DFT results

compound	symmetry	functional	formation energy [eV per atom]	observed
monoclinic Sb₄O₅F₂	P2₁/c, #14	r²SCAN+rVV10	-1.7	-
orthorhombic Na₂FeN₂	Ibam, #72	r²SCAN	-0.2	-
Nb7Fe6B8	P6/m	r²SCAN	-0.5	-
cubic FrBH₄	F4̄3m, #216	r²SCAN	-0.4	-
AgSn4Se6	Cm	r²SCAN+rVV10	-0.3	-
orthorhombic CuNiPt₂O₆	Cmmm, #65	r²SCAN+U	-0.8	-
Tl2BaPbCl6	P21/c	r²SCAN+rVV10	-1.8	-
rhombohedral Cs₂Cu₃HfF₁₂	R3̄m, #166	r²SCAN+U	-2.8	-
ZrNiCu4	F-43m	r²SCAN	-0.2	-
PtGeTe	Pmn21	r²SCAN	-0.5	-
monoclinic BaNp(PO₄)₂	C2/c, #15	r²SCAN+U	-3.1	-
orthorhombic La₃Zn₂In	Cmmm, #65	r²SCAN	-0.4	-
Hf3AuN	Cmcm	r²SCAN	-1.1	-
tetragonal RuPdIn₂	P4/mmm, #123	r²SCAN	-0.3	-
La6Ru2RhPt	R3	r²SCAN	-0.5	-
Na2CaPbCl6	R3	r²SCAN+rVV10	-2.1	-
monoclinic NaCuMnCl₅	C2/c, #15	r²SCAN+U+rVV10	-1.3	-
cubic Rb₂AgCrCl₆	Fm3̄m, #225	r²SCAN+U+rVV10	-1.6	-
triclinic RbAg₅Cl₈	P1̄, #2	r²SCAN+rVV10	-0.9	-
tetragonal Li₂Mg₂RhPdZn₂	P4̄m2, #115	r²SCAN	-0.4	-
tetragonal Fe₂IrZn	P4/mmm, #123	r²SCAN	-0.1	-
orthorhombic BaCuAl	Pnma, #62	r²SCAN	-0.2	-
monoclinic TlCePdSe₃	P2₁/m, #11	r²SCAN+rVV10	-1.1	-
tetragonal LiCeSbO	P4/nmm, #129	r²SCAN	-2.0	-
orthorhombic LaRu₂Si	Cmcm, #63	r²SCAN	-0.6	-
tetragonal Y₂CoGa	P4/mmm, #123	r²SCAN	-0.4	-
hexagonal CaRh₆Bi₄	P6̄m2, #187	r²SCAN	-0.2	-
SrZrPt2Ga2	P-3m1	r²SCAN	-1.0	-
Au7Sb	C2/m	r²SCAN	0.1	-
tetragonal Nb₄Ir₅Zn	P4/mmm, #123	r²SCAN	-0.5	-
Sr3N2	R-3c	r²SCAN	-0.6	Sr3N2 (phase not stated): formation enthalpy -391 kJ/mol (298 K)
monoclinic Au₄GaSn	C2/m, #12	r²SCAN	-0.1	-